VTa₃Ge₂C₂ (#156) / DFT (r2SCAN) / free-carrier plasma frequency: 4.30 eV / root-mean-square Fermi velocity: 5.12 ×10⁵ m/s / ρ0λ product: 15.2 ×10⁻¹⁶ Ω m² / minimum plasma energy ħω_p: 4.00 eV / maximum plasma frequency: 4.45 eV / ρλ along the most favorable axis: 14.3 ×10⁻¹⁶ Ω m²
Ga₂Cu₉La₃ (#71) / DFT (r2SCAN) / free-carrier plasma frequency: 3.44 eV / root-mean-square Fermi velocity: 3.94 ×10⁵ m/s / ρ0λ product: 18.1 ×10⁻¹⁶ Ω m² / minimum plasma energy ħω_p: 3.04 eV / maximum plasma frequency: 3.89 eV / ρλ along the most favorable axis: 14.3 ×10⁻¹⁶ Ω m²
Nb4Rh (R-3m) / DFT (r2SCAN) / free-carrier plasma frequency: 5.01 eV / root-mean-square Fermi velocity: 4.63 ×10⁵ m/s / ρ0λ product: 9.82 ×10⁻¹⁶ Ω m² / minimum plasma energy ħω_p: 4.90 eV / maximum plasma frequency: 5.23 eV / ρλ along the most favorable axis: 9.47 ×10⁻¹⁶ Ω m²
ScMg2Pd2Zn2 (C2/m) / DFT (r2SCAN) / free-carrier plasma frequency: 6.05 eV / root-mean-square Fermi velocity: 7.76 ×10⁵ m/s / ρ0λ product: 11.0 ×10⁻¹⁶ Ω m² / minimum plasma energy ħω_p: 5.74 eV / maximum plasma frequency: 6.20 eV / ρλ along the most favorable axis: 10.5 ×10⁻¹⁶ Ω m²